DFT results

Formula & Symmetry & System & Method & Remark & Result \\
\hline
Sr2GeSe4 & Ama2 & - & an optimally tuned hybrid (PBE-based) & - & tuned share of exact exchange at short range 35.3 %; spread of the Wannier function that it's tuned on 2.37 Å² \\
Li3CeBi2 & P-3m1 & - & r2SCAN+rVV10 & - & density 6.72 g/cm³; energy above competing phases -36 meV/atom; cohesive energy 3.21 eV/atom \\
cubic perovskite BaNbO3 & Pm-3m & - & HSE & - & net moment 0.1 μB per atom \\
BaGeSi3O9 & P-6c2 & (11-20) surface, against: GaN & band alignment (HSE06, as a correction to r2SCAN+rVV10) & - & barrier for electrons from GaN by HSE06 -0.14 eV; barrier for holes from GaN by HSE06 2.95 eV; limiting barrier from GaN by HSE06 -0.14 eV \\
Zr4PdGa & I422 & - & r²SCAN & - & bulk modulus 120 GPa \\
orthorhombic NbCa$_{2}$O$_{4}$Cl & Pbcm, orthorhombic & - & r²SCAN & - & density 3.41 g/cm³; energy above competing phases 58 meV/atom; cohesive energy 5.98 eV/atom \\
orthorhombic Zr$_{3}$N$_{2}$(100) surface & Immm, orthorhombic & - & r²SCAN & on (100), nearest to Zr & barrier to splitting adsorbed H2O in r2SCAN 0.06 eV \\
Ni5IrGa2 & Pbam & - & r²SCAN & - & mean energy of a set of vacancies 1.31 eV \\
sudovikovite (platinum diselenide) & - & - & r2SCAN+rVV10 & - & shear modulus 30 GPa; Young's modulus 73 GPa \\
monoclinic AgZn$_{2}$O$_{4}$B(11$\bar{2}$) surface & P2$_{1}$/c, monoclinic & - & r²SCAN & - & surface energy 0.7 J/m² \\
cubic Al$_{2}$CoTa$_{3}$C(111) surface & Fd$\bar{3}$m, cubic & - & r²SCAN & - & adsorption energy of H by r2SCAN -1.26 eV \\
MnFe4Ga & P-1 & (10-1) surface & r²SCAN & - & surface energy 1.9 J/m² \\
trigonal palladium metaarsenate(10$\bar{1}$1) surface & P$\bar{3}$1m, trigonal & - & r²SCAN & - & surface energy 1.1 J/m² \\
monoclinic Bi$_{2}$Ba$_{2}$O$_{5}$ & P2$_{1}$/c, monoclinic & - & r²SCAN & - & net moment 0.0 μB per atom \\
NaAlP2S6 & Fdd2 & (101) surface & r²SCAN & perhaps lowered by a distortion & surface energy 0.3 J/m² \\
rhombohedral AuNa$_{3}$Se$_{2}$(10$\bar{1}$0) surface & R$\bar{3}$c, rhombohedral & - & r2SCAN+rVV10 & - & surface energy 0.5 J/m² \\